We ran r2SCAN on KNaAu2S2 (Amm2) and found that its atomic volume is 26 Å^3/atom. We ran HSE06 on V2K2Br5Cl (Amm2) (keeping the Rb2V2Br5Cl lattice) and found that its frequency of the lowest Γ-point optical mode (negative values denote imaginary frequencies) is -34.87 cm⁻¹. We ran PBEsol on Al2CuPt3 (P4/mmm) and found that its frequency of the lowest Γ-point optical mode (negative values denote imaginary frequencies) is 69.30 cm⁻¹. When Hg2CdMgS4 (Cm) is calculated with HSE06, the calculated direct band gap is 1.464 eV. When LiNa2SbS4 (P-42m) is calculated with PBEsol, the me* is 0.84 m0. We ran LDA on Co2ZrSi2 (I4/mmm) and found that its electronic density of states near the Fermi level (within about 0.2 eV) is 0.544 states/eV per atom. When M'-TaGdO4 ((001) plane strained biaxially by +2%, remaining dimensions unchanged) is calculated with r2SCAN, the frequency of the lowest Γ-point optical mode (negative values denote imaginary frequencies) is 93.33 cm⁻¹. When Cu4AgRh (P4/mmm) is calculated with PET-OMAD-S (machine-learned potential), the stiffness matrix element C44 is 92.51 GPa, the Poisson's ratio νH in the Hill approximation is 0.375, the isotropic aggregate VP is 4.628 km/s, the transverse elastic wave velocity in the polycrystal is 2.071 km/s and the ΘD (elastic) is 298.7 K. We ran r2SCAN on HfLiRbF6 (P312) and found that its me* is 0.63 m0. When Cd2Ir3Zr2 (R-3m) (-2.4% uniaxial strain parallel to [1-100]) is calculated with PBEsol, the frequency of the lowest Γ-point optical mode (negative values denote imaginary frequencies) is 70.76 cm⁻¹. We ran r²SCAN+D3(BJ) on TaMoRu3Rh3 (P-6m2) and found that its ΔEf is -0.3 eV per atom. When Ni4ZrTi2Sb4 (I-42m) (+3% shear deformation between [100] and [001]) is calculated with HSE06, the frequency of the lowest Γ-point optical mode (negative values denote imaginary frequencies) is 102.7 cm⁻¹. We ran r²SCAN+D3(BJ) on Zn3Cd4S6Se (R3m) (at 3 gigapascals) and found that its atomic volume is 22 Å^3/atom. When MgF2 (Pa-3) is calculated with PET-OMAD-S (machine-learned potential), the VRH shear modulus G is 57.45 GPa, the modulus of elasticity (Hill average) is 145.8 GPa, the energy relative to the rutile phase is 54.08 meV per atom, the Poisson's ratio νH in the Hill approximation is 0.269, the isotropic aggregate VP is 7.303 km/s and the transverse elastic wave velocity in the polycrystal is 4.104 km/s. Experiment gives MgF2 (P42/mnm) a Poisson's ratio of 0.271 (polycrystal, 293 K, hot pressed). Experiment gives MgF2 (rutile, P42/mnm) a shear modulus of 55.06 GPa (polycrystal, 298 K, ultrasonic pulse), a longitudinal speed of sound of 7.4 km/s (polycrystal) and a transverse speed of sound of 4.14 km/s (polycrystal). Experiment gives MgF2 (tetragonal, P42/mnm) a Young's modulus of 138.5 GPa. When YGaOSe2 (P4/nmm) (on the lattice of YInOSe2) is calculated with MACE-MPA-0 (machine-learned potential) (remark: without LO-TO splitting), the maximum zone-center phonon frequency (no LO-TO splitting) is 452 cm⁻¹. When CuPt2Si (P4/mmm) is calculated with vdW-DF3-opt1, the atomic volume is 14 Å^3/atom.